First-principles data

AlB2Ga5N8 [P3m1], at 6 GPa by DFT-HSE06 -> volume per atom 9.6 Å³ per atom
La4MnPdN4 [Cmmm] by DFT-r2SCAN -> volume per atom 18.0 Å³ per atom
C2H2N2O [Pnma], at 2 GPa by r2SCAN+D3(BJ) -> volume per atom 9.7 Å³ per atom
F6KRh [R-3], +2% biaxial strain in the (10-10) plane by DFT-PBEsol -> volume per atom 14.9 Å³ per atom